Computed values

* orthorhombic lead hexafluorozirconate (PbZrF6) (space group #67): the RPA on formation and cohesion (on r2SCAN's orbitals) cohesive energy by the RPA 5.04 eV per atom
* CaFeOSe (space group Cmc21): the RPA on formation and cohesion (on r2SCAN's orbitals) cohesive energy by the RPA 4.49 eV per atom, formation energy by the RPA -1.84 eV per atom
* orthorhombic Pd4Y3As4 (space group #71): the RPA on formation and cohesion (on r2SCAN's orbitals) cohesive energy by the RPA 4.62 eV per atom
* monoclinic Sn2HfF8 (space group #12): the RPA on formation and cohesion (on r2SCAN's orbitals) cohesive energy by the RPA 4.72 eV per atom